Computed values

crystal	system	functional	remark	G_rel of the reactant complex (RC) at 25 °C, with the infinitely separated reactants set to zero [kJ/mol]	Gibbs free energy of the first transition state (Si-F bond formation) relative to the separated reactants at 25 °C [kJ/mol]	ΔG(separated reactants → intermediate adduct) at 25 °C [kJ/mol]	G(TS2) − G(separated reactants) for the Si–N bond-breaking step at 25 °C [kJ/mol]	G_rel of the product complex (25 °C, reference: infinitely separated reactants) [kJ/mol]
HF2⁻-mediated Si–N bond breaking in the Si(OH)3-NH2 cluster model of silicon nitride in water	2 further explicit waters, etchant at 1 mol/L, associative path	PBE0-D3(BJ)/SMD//B3LYP-D4	this method missed its lab check	6.6	39.5	-20.8	-7.5	-39.1